(311) double perovskite AgCs₂AsCl₆ surface
functional: r2SCAN+rVV10
surface energy: 0.34 J/m2